Within r²SCAN, tetragonal Ca2Fe2GeO7 [P-421m] is found to have a largest on-site spin moment of 3.950 Bohr magnetons.
tetragonal LiSrMn2F8 [I422] was studied in PBE+U, where its largest on-site spin moment equals 4.320 Bohr magnetons.